AlRbPH (#186), under biaxial strain of +3% in the (0001) plane, other dimensions fixed by SCAN -> strain energy per atom 13.82 meV/atom, average in-plane stress (tensile positive) 3.296 GPa
15R-silicon carbide, uniaxial strain ∥ [11-20]: +0.8% by r²SCAN -> strain energy per atom 1.011 meV/atom, tension-positive uniaxial stress 3.902 GPa
alpha-NaFeO2-type HfSrN2, biaxially strained by +1% in the (0001) plane by PBEsol -> strain energy per atom 3.147 meV/atom, average in-plane stress (tensile positive) 3.728 GPa
Be5STe4 (R3m), +2% biaxial strain in the (10-10) plane by r²SCAN -> strain energy per atom 7.174 meV/atom, average in-plane stress (tensile positive) 2.657 GPa